Computed values

formula, symmetry, case, functional, remark, result
2H-tungsten diselenide, P63/mmc, "V_{Se}-N_{Se}, 2H polytype, at the measured lattice, charge -1, atom: Se with 3 W at 2.49 to 2.52 Å, 3.5 Å from the defect", r²SCAN, the ground state's spin is unsure, ground-state Bader charge of Se -0.57 e; shift in the QTAIM atomic charge of Se from its value in the defect-free crystal -0.02 e
ruthenium (Ru), P63/mmc, Se solute atom at an Ru lattice site near the I1 SF on (0001), r²SCAN, -, "Q_Bader(Se), site nearest the fault plane -0.37 e; dNN(Se), site closest to fault plane 2.69 Å; net atomic charge of Se from Bader analysis, far from the fault -0.34 e; Se nearest-neighbour distance far from the fault plane 2.651 Å; relaxation volume far from the fault 2.6 Å3"
gallium nitride (GaN), P63mc, "Se_N at the (11-20) prismatic stacking fault, R = 1/2[1-101], q = +1", r²SCAN, -, "Q_Bader(Se), site nearest the fault plane -0.96 e; dNN(Se), site closest to fault plane 2.304 Å; net atomic charge of Se from Bader analysis, far from the fault -0.93 e; Se nearest-neighbour distance far from the fault plane 2.321 Å"
cobalt (Co), P63/mmc, "decohesion at a (0001) layer of selenium atoms substituting for cobalt, 4.78 Se atoms/nm² (1 per 4 primitive surface cells), charge-neutral supercell, cleaved between atomic layers 1.98 Å apart, Se on the relaxed cleavage surface", PBEsol, -, Bader charge on Se -0.39 e; minimum Se-Co distance 2.345 Å; z(Se) − z(topmost host atom) 0.90 Å; atomic magnetic moment of selenium 0.00 μB
clean (110) surface of NiAl, -, "Se atom (bonded to 2 H, and to Ni of the surface) of intact adsorbed H2Se, adsorption density 1.08 nm⁻²", r²SCAN on r²SCAN+rVV10 geometries, "at best metastable, as a reacted form is lower", Bader charge on Se in the ground state 0.22 e; Bader charge of Se with the core hole (hole charge included) 0.13 e; extra electrons in the adsorbate's Bader volumes with the core hole relative to the ground state (overestimate of charge transfer) 0.72
baddeleyite-type hafnium oxide, -, "Se_{O}, charge +2, on the O site with 3 Hf at 2.04 to 2.14 Å, atom: Se with 2 O at 1.92 to 2.34 Å and 8 Hf at 2.53 to 3.47 Å, part of the defect", r²SCAN, -, ground-state Bader charge of Se -0.10 e
cadmium telluride (CdTe), F-43m, "Se substituting for Te at an intrinsic stacking fault (ISF) on (111), charge state 0", r²SCAN, -, "Q_Bader(Se), site nearest the fault plane -0.82 e; dNN(Se), site closest to fault plane 2.697 Å; net atomic charge of Se from Bader analysis, far from the fault -0.82 e; Se nearest-neighbour distance far from the fault plane 2.696 Å; relaxation volume far from the fault -13.9 Å3"
Pt, Fm-3m, Se on Pt's site at the intrinsic stacking fault on (111), r²SCAN, -, "Q_Bader(Se), site nearest the fault plane 0.24 e; dNN(Se), site closest to fault plane 2.424 Å; net atomic charge of Se from Bader analysis, far from the fault 0.27 e; Se nearest-neighbour distance far from the fault plane 2.498 Å; relaxation volume far from the fault 3.8 Å3"